Computed values

We ran rSCAN on GaFe3N4 in P-43m (remark: doubtful: it includes the strain energy of another functional's geometry) and found that its formation energy referenced to the F-43m phases of GaN and FeN is 212.4 meV/atom.
When GaFeN2 in P-4m2 is calculated with PBEsol+SOC (remark: doubtful: it includes the strain energy of another functional's geometry), the formation energy referenced to the F-43m phases of GaN and FeN is 334.3 meV/atom.